Computed values

Calculations on intermetallic TiTaMo6 [Amm2, No. 38] with r2SCAN meta-GGA yield a bulk modulus of 244 GPa.
With r2SCAN meta-GGA, we obtain for lanthanum indium antimonide (La6In5Sb) [Immm, No. 71] an absorption of a small sphere in water (400 to 700 nm) of 19 μm²/μm³ and an absorption of a small sphere in water (700 to 1350 nm) of 5.4 μm²/μm³.
With r2SCAN meta-GGA, we obtain for ScCoZn11 [C2/m] a mean Bader charge (Sc) of 1.55 e, a mean Bader charge (Co) of -0.35 e and a mean Bader charge (Zn) of -0.11 e.
Calculations on lanthanum nickel palladium phosphide (La2Ni4PdP3) [P-4m2, No. 115] with r2SCAN meta-GGA yield a resistivity times mean free path along worst axis of 40.6 ×10⁻¹⁶ Ω m².
With r2SCAN meta-GGA, we obtain for intermetallic HfRh6Zn5 [Cmmm, No. 65] a mean interband ε2 from 800 to 2500 nm of 30.
Calculations on La2RuAu [P4/mmm] with r2SCAN meta-GGA yield a volume of 24.5 Å³/atom.
Calculations on intermetallic ScAu2Al2 [I4/mmm, No. 139] with r2SCAN meta-GGA yield a volume of 18.4 Å³/atom.
Calculations on sodium europium niobium phosphide (Na5EuNbP4) [Cc, No. 9] with r2SCAN meta-GGA yield a site moments (Eu) of 6.78 μB and a site moments (Nb) of 0.06 μB.
With r2SCAN meta-GGA, we obtain for intermetallic Sc4MgRhCu2 [R-3m, No. 166] (remark: metallic, and in good metals electrons carry most of the heat) a bulk over shear modulus of 2.68, a longitudinal sound speed of 5.13 km/s, a transverse sound speed of 2.56 km/s, a mean sound speed of 2.87 km/s, a Debye temperature of 325 K and a minimum lattice thermal conductivity of 0.82 W/(m K).
With r2SCAN+rVV10, we obtain for Tl2Tm2PaS6 [C2/m] an effective density of valence states at 300 K of 1e+21 per cm³, a distance to the next valence band of its spin of 1.63 eV and a distance to the valence top of the other spin of 1.58 eV.
With r2SCAN meta-GGA, we obtain for intermetallic La2RhCu2 [C2/m, No. 12] an interband ε2 (0.5 eV) of 72, an interband ε2 (0.75 eV) of 44, an interband ε2 (1 eV) of 29, an interband ε2 (1.25 eV) of 25, an interband ε2 (1.5 eV) of 24 and an interband ε2 (2 eV) of 18.
With r2SCAN+rVV10, we obtain for CeSb2 [Cmce] a states at the Fermi level of 0.57 per eV per atom.
Calculations on intermetallic Sc2In3 [Fdd2, No. 43] with r2SCAN meta-GGA yield a states at the Fermi level of 0.68 per eV per atom.
With r2SCAN meta-GGA, we obtain for intermetallic ScZr2Ga6 [P6/mmm, No. 191] a colour CIELAB (L*) of 77, a colour CIELAB (a*) of -1, a colour CIELAB (b*) of 4 and a colour CIELAB (C*) of 4.
Calculations on potassium promethium indium iodide (KPmIn2I6) [R3, No. 146] with HSE06 hybrid DFT (remark: 4f levels left out) yield a computed least direct gap of 3.11 eV, a computed band gap with spin-orbit coupling of 2.96 eV and a computed least direct gap with spin-orbit coupling of 3.03 eV.
With r2SCAN+U, we obtain for K2CuCr2O8·2H2O [P-1, No. 2] a field gradient Vzz (K) of -0.66 ×10²¹ V/m², a field gradient's asymmetry (K) of 0.73, a quadrupole coupling size (K) of 0.956 MHz, a highest NQR line (K) of 0.519 MHz, a field gradient Vzz (Cu) of -19.0 ×10²¹ V/m² and a field gradient's asymmetry (Cu) of 0.06.